Computed values

We ran GGA-PBEsol on a nanosheet of Br2Ni (uniaxial ΔL/L_0 = -1% along the in-plane direction orthogonal to a shortest lattice vector) and found that its net magnetic moment is 0.67 μB/atom.
We ran MS2 on ZrAl3-type Pd3Tl (+1.5% (110) biaxial strain) and found that its volume is 16.4 Å³/atom.